Simulation summary

HSE06 ΔSCF on r2SCAN+rVV10 geometries gives a surface Al atom (bonded to F and 4 O, and to F of the adsorbate; 1.8 Å below the adsorbate-free surface's top heavy atom) beside intact adsorbed CHF3 on amorphous Al₂O₃ surface with F at an areal density of 7.2 atoms/nm² (coverage 0.90 per nm²) (remark: its lab check passed, but had no case like this; one small patch, and a learned potential made the glass; the surface is metastable, as it has a lower form) an Al 2p3/2 binding energy shift relative to the substrate peak of 0.98 eV.